DFT results

With DFT (r2SCAN), we obtain for an extra Ag atom in organosilicate glass (SiCOH) with one methyl group to each Si (charge state +1, averaged over the lowest-energy site in each cell) (remark: the glass is a bond-switching model) a Bader charge on the Ag atom of 0.71 e and a net spin magnetization of 0.0 Bohr magnetons.
With DFT (r2SCAN), we obtain for diffusion of the pair of substitutional S and a vacancy on Cu sites along the (211) twin boundary in θ-CuAl2 (remark: not checked against measurements; the defect's lowest form includes an antisite, and might come apart; a path might leave an antisite behind; a lower path may exist) a migration barrier along [01-1] of 1.42 eV, a migration energy in the plane, orthogonal to [01-1] of 1.42 eV, a lowest activation energy for migration along the boundary minus that in the bulk of 0.11 eV and a migration barrier in the easiest direction minus the bulk's, plus the segregation energy of -0.69 eV.
Calculations on an H interstitial defect near the SiO2–GaN(1-100) interface (0.1 Å from interface 1 in a-SiO2, bonded to 1 O for q = +1 and to 1 Si for q = -1) with DFT (r2SCAN) (remark: one site in one model; the H stays a proton, with its electrons on the stack's own atoms; its depth differs with its charge; the same calculation in HSE06 missed its lab check) yield a defect effective U parameter centered on charge state 0 of -0.94 eV.
With ωB97M-V/SMD//B3LYP-D4 with 12 explicit outer waters, we obtain for the aqueous equilibrium [Zn(C3H4N2)2(H2O)4]²⁺ ⇌ [Zn(C3H4N2)2(OH)(H2O)2]⁺ + H2O + H⁺ (ligand, in any protonation state: pyrazole) (remark: this method missed its lab check; the method's mean absolute error on like measurements is 1.6 log units) an acidity constant pK_a at 25 °C of 6.9 and a ΔG° of reaction at 25 °C of 39.1 kJ mol⁻¹.
With optB88-vdW//rev-vdW-DF2, we obtain for the surface step Co(acac)2* + O* → Co(acac)* + CH3C(O)2CHC(CH3)O* on the cobalt (0001) surface (acac: acetylacetonate) (remark: the same calculation in rev-vdW-DF2 missed its lab check; only an estimate, as no saddle converged) a reaction barrier referenced to the separately adsorbed reactants of 2.64 eV.
With DFT (r2SCAN), we obtain for an O atom (bonded to 3 Ga; 3.63 Å from the defect) at interstitial H (charge +1; as a hydroxyl; nearest metals Ga at 2.4 Å, Zn at 2.6 Å, In at 3.0 Å, Ga at 3.1 Å and Zn at 3.3 Å) in a-In–Ga–Zn–O with cation ratio In:Ga:Zn = 1:3:2 (remark: such values missed their lab check; a learned potential made the glass) an electric quadrupole coupling constant C_Q of the O-17 nucleus of 5.83 MHz and a quadrupolar asymmetry of 0.11.
Calculations on the La_{Al}-La_{Al} complex in alpha-Al2O3 (ground-state configuration in each charge state) with DD-r2SCAN (remark: the supercell may bias an open shell's anisotropy; not checked against measurements) yield a slope of defect formation energy vs. (001) biaxial tensile strain, charge state +1, Fermi level at VBM of -1148 meV/%, a strain sensitivity of the defect formation energy under [100] uniaxial tensile stress, signed minimum over orientations (q = +1, Fermi level at VBM) of -464 meV/% and a max. dE_f/dε over orientations (uniaxial stress ∥ [100], tensile ε > 0, q = +1, E_F = E_VBM) of -369 meV/%.
Calculations on P on Ti's site in amorphous Ru50Ti50 (mean over sites) with DFT (r2SCAN) (remark: a learned potential made the glass) yield a Bader charge on the P atom of -0.75 e, a QTAIM atomic volume of P of 14.9 Å^3, a m_P of 0 Bohr magnetons and a NN distance around P of 2.35 Å.
With r2SCAN+rVV10, we obtain for a loss peak (mostly the O-H stretch of OH bonded to Hf; the lower in wavenumber of 2 such) in the infrared difference spectrum (after less before, reacting groups only, field normal to the surface, 20 cm-1 line width) of the step Hf-O-H* + AlMe3 → Hf-O-AlMe2* + CH4 (earlier: HfCl4 binds at O-H and loses Cl as HCl, then H2O replaces the grafted group's Cl with OH, releasing HCl (three times)) on SiO2(101) (α-cristobalite, 4.9 single silanols/nm²) (supercell cross-section 1.6 nm²) (remark: not checked against measurements; the product may have lower forms) an IR intensity loss per cell (equivalent single line of the same peak height) of 19 km/mol.
Calculations on the reaction AlH3(N(CH3)3)* → AlH2(N(CH3)3)* + H* on Al/Ni-terminated NiAl(110) precovered with 2.1 PF3 per nm² (cell cross-section 0.94 nm^2) with harmonic transition-state theory on optB88-vdW//rev-vdW-DF2 (remark: the same calculation in rev-vdW-DF2 missed its lab check on clean surfaces' barriers; may be too fast, as any rise to the separated fragments isn't counted) yield a log10(k_1/s⁻¹), forward step, T = 200 °C of 11.6, a log10(k_1/s⁻¹), forward step, T = 300 °C of 11.8, a log10(k_1/s⁻¹), forward step, T = 400 °C of 11.9 and a log10(reaction probability per collision from the gas) at 300 °C, site blocking by the layer ignored of 0.0.
With LAK on r2SCAN geometries, we obtain for an H atom (neighbours Ga at 1.57 Å (which has 3 O), Ga at 2.02 Å (4 O); nearest O at 2.36 and 2.63 Å) at an O vacancy holding one H (charge +1; as H on metal; the missing O was bonded to 1 In and 2 Ga; nearest metals Ga at 1.7 Å, Ga at 2.1 Å, In at 2.5 Å, Ga at 3.0 Å and Zn at 3.6 Å) in a-In–Ga–Zn–O with cation ratio In:Ga:Zn = 3:2:1 (remark: such values missed their lab check, which had only other elements; a learned potential made the glass) a C_Q(²H) of 0.091 MHz and a quadrupolar asymmetry of 0.10.
Calculations on the ligand transfer F* + HCl → Cl* + HF, which hands Cl to a top Y atom (originally bonded to 8 F) on YF3(010) (1.66 nm^2 surface supercell) with transition-state theory on HSE06-D3(BJ)//r2SCAN+rVV10 (remark: r2SCAN+rVV10 missed its lab check on barriers; a lower path may exist) yield a lg(r/s⁻¹) per free surface site at 150 °C, starting from the gas at a pressure of 1 Torr of 1.5, a lg(r/s⁻¹) per free surface site at 250 °C, starting from the gas at a pressure of 1 Torr of 1.6, a lg(r/s⁻¹) per free surface site at 350 °C, starting from the gas at a pressure of 1 Torr of 1.7, a log10 of the surface reaction rate constant in s⁻¹ at 150 °C, from the adsorbed state of 6.5, a log10 of the surface reaction rate constant in s⁻¹ at 250 °C, from the adsorbed state of 7.6 and a log10 of the surface reaction rate constant in s⁻¹ at 350 °C, from the adsorbed state of 8.4.
Calculations on the Ta_{Hf}-C_{O} complex in monoclinic HfO2 (charge +2, spin 1/2, on the O site with 3 Hf at a mean 2.08 Å, about C1 symmetry, nucleus: O with 1 C at 1.44 Å, 1 Ta at 2.19 Å and 2 Hf at 2.22 to 2.23 Å, 1.44 Å from the atom with the most spin) with hybrid DFT (HSE06) yield an isotropic hyperfine interaction with the oxygen-17 nucleus of -10.1 MHz, a ¹⁷O dipolar hyperfine coupling T (A∥ = a_iso + 2T) of -11.9 MHz, a C_Q(¹⁷O) of -6.85 MHz, a η_EFG of 0.22, a N↑ − N↓ in the atom's Voronoi cell of 0.072 electrons and an atomic s spin population ρ_s (PAW sphere) of 0.001 electrons.
With r2SCAN+rVV10, we obtain for a single Pt adatom at a B step (with a triangular microfacet) of Zn(0001) (remark: this method missed its lab check on metal adatoms; probably depends on the cell's size; one such structure, met by chance) an adsorption energy from the free atom, once it has entered or rearranged the surface of -6.782 eV.
Calculations on interstitial H near the interface of amorphous Al2O3 on ZnO(11-20) (5.5 Å into the ZnO from interface 1, bonded to 1 O at charge +1, bonded to 3 Zn at charge -1) with hybrid DFT (HSE06) (remark: one site in one model; one charge is only metastable; this method missed its lab check) yield a thermodynamic transition level ε(+1/-1) relative to the valence band maximum of amorphous Al2O3 of 2.93 eV and an E_CBM(a-Al2O3) − ε(+1/-1) of 2.51 eV.
With r2SCAN on HSE06 geometries, we obtain for La on Hf's site next to a vacancy of O in HfSiO4 in I41/amd (charge 0, spin 1/2, about Cs symmetry) (remark: this charge is never the stable one) a total spin population on the Hf atoms of 0.06 electrons, a total spin population on the La atoms of 0.08 electrons, a total spin population on the O atoms of 0.32 electrons and a total spin population on the Si atoms of 0.55 electrons.
With transition-state theory on RPBE//r2SCAN+rVV10, we obtain for the ligand transfer F* + AlH(CH3)2 → H* + AlF(CH3)2, which hands H to a top Zr atom (originally bonded to 6 F) on β-phase ZrF4(-111) (1.80 nm^2 surface supercell) (remark: r2SCAN+rVV10 missed its lab check on barriers; a higher saddle may lie on the way; a lower path may exist; the products lie above the transition state) a log10 of the surface reaction rate constant in s⁻¹ at 150 °C, from the adsorbed state of 9.2, a log10 of the surface reaction rate constant in s⁻¹ at 250 °C, from the adsorbed state of 10.0 and a log10 of the surface reaction rate constant in s⁻¹ at 350 °C, from the adsorbed state of 10.5.
Calculations on the reaction H2* → 2 H* on Rh(211) precovered with 2.2 hfac per nm² (1.78 nm² cell, hfac: hexafluoroacetylacetonate) with rev-vdW-DF2 (remark: this method missed its lab check on clean surfaces' barriers; the search may have missed a lower arrangement of the layer; the clean surface's cell may differ in width) yield a transition-state energy relative to that on the clean surface, both referenced to the gas phase of 0.27 eV.
Calculations on the Zn_{Ga}-Mn_{Ga} complex in GaN (charge +1, spin 1, about Cs symmetry, nucleus: Zn with 4 N at 1.99 to 2.18 Å, part of the defect, 3.24 Å from the atom with the most spin) with hybrid DFT (HSE06) (remark: the isotropic part lacks core polarization) yield a principal component of A(⁶⁷Zn) with the smallest absolute value of 3.69 MHz, a ⁶⁷Zn principal hyperfine coupling constant (intermediate in magnitude) of 3.84 MHz and a ⁶⁷Zn HFC tensor eigenvalue of greatest magnitude of 4.45 MHz.
Calculations on [Bi(H3SiO4)(OH)(H2O)5]⁺ in aqueous solution (pentagonal bipyramidal, singlet, ligand bound by 1 O, protonated at O ×3; ligand, in any protonation state: silicate) with B3LYP-D4/C-PCM with 12 explicit outer waters yield a ⟨r(Bi–O_lig)⟩ of 2.183 Å, a mean Bi–OH bond distance of 2.194 Å, an average Bi–OH₂ bond length of 2.651 Å, a number of H-bonds donated to outer-shell waters of 9 and a number of solute–outer water hydrogen bonds with the solute as acceptor of 6.
Calculations on Sb_{Zr} in monoclinic ZrO2 in P2_1/c, no. 14 (overall spin moment 0 μB when the defect charge is +1, 1 μB when it is 0) with DD-r2SCAN (remark: one charge is never the lowest (negative U)) yield a ΔQ (+1/0) of 2.62 amu^½ Å and a largest single-atom relaxation between charge states +1 and 0 of 0.32 Å.
Calculations on the O_{N}-N_{B} complex in hexagonal BN (at the measured lattice, charge 0, spin 1/2, about Cs symmetry, nucleus: B with 3 N at 1.46 to 1.48 Å, 2.49 Å from the atom with the most spin, mean of 2 alike) with hybrid DFT (HSE06) (remark: in a test radical the isotropic part was over 25% off the all-electron value) yield a boron-11 hyperfine tensor eigenvalue closest to zero of 7.40 MHz, a principal ¹¹B hyperfine coupling constant with the second-largest absolute value of 9.93 MHz, a largest-magnitude principal value of the ¹¹B hyperfine tensor of 16.8 MHz and a part of the ¹¹B hyperfine constant a_iso due to core-electron spin polarization of -3.32 MHz.
With PBEsol + Landauer transport, we obtain for S at the Σ3 STGB (boundary plane (111), tilt axis [1-10]) in bcc W (interstitial solute, areal density 1.44 nm⁻²) (remark: the same calculation in r2SCAN missed its lab check on pure metals' clean boundaries; may not be converged) a solute-induced increase in specific grain boundary resistance of -0.24 fΩ m², a specific resistance of 1.17 fΩ m², a mean electron reflectivity of 52.0 % and an area-normalised Landauer conductance, G/A of 0.4457 ×10¹⁵ S/m².
With DFT (LDA), we obtain for polar orthorhombic (Pca21) HfO2 with S on 1.56% of the anion sites (stress-free, Hf32O63S cell, lowest unconstrained path found for polarization reversal in 32 formula units) (remark: not checked against measurements) a ferroelectric switching energy barrier of 46.8 meV per formula unit.
With RPBE, we obtain for a Si dangling bond back-bonded to three Si atoms near the HfO2/Si(001) interface (0.6 Å into the Si from interface 1, the upper (001) face of Si against HfO2, total charge 0, reaction: Si• + HCl → Si-Cl + H) (remark: one path at one site in one model; the bonds that change differ from those named; not checked against measurements) a reaction energy at infinite separation of reactants and products of 2.08 eV.
With harmonic transition-state theory on r2SCAN+rVV10//rev-vdW-DF2, we obtain for the elementary step CH3OH* → CH3O* + H* over Ru(10-15) in the presence of 1.8 adsorbed PhEt molecules per nm² (1.69 nm² cell, PhEt: ethylbenzene) (remark: the same calculation in rev-vdW-DF2 missed its lab check on clean surfaces' barriers) a log10(k_1/s⁻¹), forward step, T = 200 °C of 10.2, a log10(k_1/s⁻¹), forward step, T = 300 °C of 10.6, a log10(k_1/s⁻¹), forward step, T = 400 °C of 10.9 and a log10 of the reverse rate coefficient in s⁻¹ per surface site at 300 °C, for unit coverages of the reacting species of -0.4.
Calculations on rock-salt MgO with 2 Cd for Mg in 16 formula units (one quasi-random cell, stress-free, space group Fmmm, pseudocubic axes a ≤ b ≤ c) with DFT (LDA) (remark: the same calculation in PBEsol on the r2SCAN+rVV10 structure missed its lab check) yield an ε_∞ along a of 3.43, a clamped-ion permittivity along the b axis of 3.43 and an ε_∞ along c of 3.43.
Calculations on an O atom (bonded to 4 Zn; 3.49 Å from the defect) at an O vacancy with one H 2.5 Å away (charge -1; as H on metal; the missing O was bonded to 1 Ga and 2 Zn; the metals nearest to the vacant site are Zn at 1.3 Å, Ga at 1.7 Å, Ga at 2.8 Å, Zn at 2.9 Å and Zn at 3.4 Å) in a-In–Ga–Zn–O with cation ratio In:Ga:Zn = 1:3:6 with DFT (r2SCAN) (remark: such values missed their lab check; a learned potential made the glass; metals trap two of the electrons, and in HSE06 such forms are almost never as stable as charge +1) yield an electric quadrupole coupling constant C_Q of the O-17 nucleus of 0.80 MHz and a quadrupolar asymmetry of 0.29.
Calculations on the TS of the ligand exchange TaF5(g) + In(CH3)3(g) → Ta(CH3)F4(g) + In(CH3)2F(g) (step 2 of 2 along the singlet reaction coordinate) with ωB97X-D3(BJ) yield a r(In–F) for the bond made in the reaction of 2.15 Å and an In-F Mayer bond order (bond formed by the reaction) of 0.32.
Calculations on the recoil ejection of F from the surface of bare amorphous InGaZnO4 plus 1.7 HF/nm² (6.48 eV F recoil perpendicular to and away from the surface, site 0.36 Å below the outermost atom, 1 F–Ga surface bond, cell area 1.16 nm², 0 K, one run) with r2SCAN molecular dynamics (remark: a learned potential made the glass) yield a potential energy gained by the system at time 6.85 fs of 1.13 eV, a potential energy gained by the system at time 14.69 fs of 2.58 eV, a potential energy gained by the system at time 23.61 fs of 3.62 eV, a potential energy gained by the system at time 34.11 fs of 4.31 eV, a potential energy gained by the system at time 46.11 fs of 4.72 eV and a potential energy gained by the system at time 59.61 fs of 4.97 eV.
Calculations on the reaction Al-O + CH3OH → Al-OCH3 + H-O of one molecule with one Al-O bond in LaAlO3 glass (at one 1.72 Å bond chosen for a low-energy saddle point, where the Al under attack has 4 O neighbours and the leaving O has 1 Al and 2 La, its other bonds lying at 103° and 143° to this one) with r2SCAN+rVV10 (remark: this method missed its lab check on reaction energies; a learned potential made the glass; other bonds change too; the search is unsure in glasses with a metal; the attacked bond doesn't fully break) yield an energy change on reaction, starting from the free gas and the gas-free glass (negative when favoured) of 0.47 eV.
Calculations on an O atom (bonded to 2 Ga and 2 Zn; 3.01 Å from the defect) at an O vacancy holding one H (charge +1; as H on metal; the missing O was bonded to 1 In, 1 Ga and 2 Zn; nearest metals Zn at 1.9 Å, Zn at 1.9 Å, In at 2.2 Å, Ga at 2.5 Å and Ga at 3.6 Å) in amorphous In-Ga-Zn oxide (In:Ga:Zn = 1:4:1) with DFT (r2SCAN) (remark: not checked against measurements; a learned potential made the glass; without the cell's charged background, about 0.2 eV higher per unit of positive charge; with the core hole its sign may differ) yield an initial-state O 1s core-level shift (CLS) from the mean O binding energy in the defect-free film of 0.04 eV and a defect-induced initial-state shift in the O 1s binding energy of the same atom of 0.29 eV.